Computed values

crystal  symmetry  theory  net magnetization [μ_B/atom]
W10Re2GeSi  Pmma  r2SCAN  0.00
NaNbF6  R-3  r2SCAN  0.00